Within DFT-PBEsol, TiSi (Cmmm) (+1.5% uniaxial strain along [001]) is found to have a density of states within about 0.2 eV of the Fermi level of 0.533 states/eV per atom, a mean Fermi velocity of 4.359 10⁵ m/s, an energy relative to the unstrained cell of 1.666 meV/atom and a uniaxial stress, positive in tension of 2.636 GPa. Within DFT-PBEsol, Cu1 Y2 Zn2 (C2/m) (remark: without LO-TO splitting) is found to have a top optical phonon of 209 cm⁻¹. Ge1 Si2 (P-3m1) ((0001) biaxial strain, ε = +2.4%) was studied in r2SCAN0, where its calculated band gap equals 1.52 eV. Within r2SCAN+rVV10, Bi2 Pb1 Se2 Te2 (P2/m) (uniaxial strain ε = -3% along [100]) is found to have a longest distance from Se to its first shell of neighbours of 3.269 Å and a mean transverse strain of 0.994 %.